Calculated properties

We ran PBE0-D3(BJ)//ωB97X-D3(BJ) on the dissociation of an isolated BrF5 molecule into BrF4 and F⁻ upon capture of a free electron (remark: not checked against measurements) and found that its reaction threshold energy from thermochemistry at 0 K is -0.96 eV.

When Cl-atom loss on electron ionization of gaseous AsClBr2 (products: AsBr2⁺ + Cl + 2 e⁻) is calculated with ωB97M-V//ωB97X-D3(BJ) (remark: not checked against measurements), the reaction threshold energy from thermochemistry at 0 K is 11.50 eV.

We ran B2GP-PLYP-D3(BJ)//ωB97X-D3(BJ) on the gas-phase dissociative ionization e⁻ + TiCl3(OEt) → TiCl3 + OEt⁺ (rearranged) + 2 e⁻ (remark: not checked against measurements) and found that its reaction threshold energy from thermochemistry at 0 K is 10.61 eV.

When the dissociation of an isolated SeHCl molecule into SeCl and H⁻ upon capture of a free electron is calculated with B2GP-PLYP-D3(BJ)//ωB97X-D3(BJ) (remark: not checked against measurements), the reaction threshold energy from thermochemistry at 0 K is 2.40 eV.